Computed values

r²SCAN+rVV10 gives SiMe2Cl2 adsorbed on α-quartz SiO2(0001) with 9.7 geminal silanols per nm² (adsorbed without dissociation, 0.70/nm²) an adsorption-induced deformation energy of the surface of 0.01 eV, an E_def(adsorbate) of 0.00 eV, an interaction energy of the deformed adsorbate and surface of -0.40 eV and a nonlocal correlation contribution to the adsorption energy (dispersion) of -0.25 eV. r²SCAN predicts that interstitial H in amorphous InGaZnO4 of low density (5.53 g/cm³) (charge -1, with H bonded to In at 1.72 Å, and 2.66 Å from the nearest O) (remark: a learned potential made the glass; this method's wavenumbers just missed their lab check) has a frequency of the highest harmonic H mode of 1731 cm⁻¹ and a Bader charge on H of -0.32 e. rev-vdW-DF2 predicts that an ordered monolayer of the alcohol C4H10O (R-OH → RO* + H*, R = butyl, H* on a surface anion) on bare (001)-oriented monoclinic HfO2 surface (2-molecule cell, 2.53 molecules/nm²) (remark: this kind of calculation missed its lab check; such changes were mostly too negative) has a WF shift vs. uncoated substrate (flat-band vacuum-level step) of -1.16 eV. harmonic transition-state theory on r²SCAN+rVV10//rev-vdW-DF2 predicts that SiH2(ads) → SiH(ads) + H(ads) on Si-terminated RhSi(011) (MnP type, axes b < a < c) (remark: the same calculation in rev-vdW-DF2 missed its lab check on barriers; the saddle has no imaginary mode on a rigid slab) has a base-10 logarithm of the forward reaction rate constant in s⁻¹ at 200 °C of 7.8, a base-10 logarithm of the forward reaction rate constant in s⁻¹ at 300 °C of 8.7, a base-10 logarithm of the forward reaction rate constant in s⁻¹ at 400 °C of 9.3 and a common logarithm of the rate constant of the back reaction in s⁻¹ per site, at 300 °C and unit coverages of 8.7. transition-state theory on rev-vdW-DF2//r²SCAN+rVV10 gives Mo(CO)6 adsorbed on a full inhibitor layer of trimethylamine (bound by NMe3 → C3H8N* + ½ H2; 3.3 per nm²), less one molecule per cell, on bare Mo(110) (1.54 nm² cell, gas at 10 Pa) (remark: not checked against measurements; with estimated vibrations) a log10 θeq of the intact molecule at 250 °C, neglecting reactions of -10.1. RPBE//rev-vdW-DF2 predicts that formation of cyclo[CH2CH2CH2CH2CH]* and H* from cyclo[CH2CH2CH2CH2CH2]* on the Ru(0001) facet has a saddle-point energy with respect to the gaseous reactant of 1.18 eV. r²SCAN-D4//ωB97X-D3(BJ) predicts that the gas-phase dissociation TaF5(py) → TaF4(py) + F (py: pyridine) (remark: not checked against measurements) has a bond strength (BDE, 0 K) of 6.37 eV. r²SCAN gives a C-for-Al substitution in sapphire (aluminium oxide) (q = -1) (remark: such values missed their lab check) an initial-state contribution to the O 1s XPS binding-energy shift from the pristine crystal, averaged over 3 atoms 1.4 Å from the defect centre of 0.91 eV, an initial-state contribution to the O 1s XPS binding-energy shift from the pristine crystal, averaged over 3 atoms 2.7 Å from the defect centre of -1.64 eV and an initial-state contribution to the O 1s XPS binding-energy shift from the pristine crystal, averaged over 3 atoms 3.0 Å from the defect centre of -0.36 eV. r²SCAN+rVV10 predicts that the reaction Zr-O + H2O → Zr-OH + H-O of one molecule with one Zr-O bond in vitreous Zr2Al2O7 (lowest value found among bonds of this type) (remark: this method missed its lab check on reaction energies; a learned potential made the glass; the search is unsure in glasses with a metal) has an overall reaction energy from the free gas molecule and guest-free glass to the product (negative if downhill) of -1.00 eV. LAK on r²SCAN geometries gives an O atom (bonded to 2 In and 2 Zn at 2.08 to 2.12 Å) in amorphous In-Zn mixed oxide with a molar In-to-Zn ratio of 1:3 (sample 2, generated by quenching, no defect introduced) (remark: such values missed their lab check; a learned potential made the glass) an oxygen-17 quadrupolar coupling C_Q of 3.22 MHz.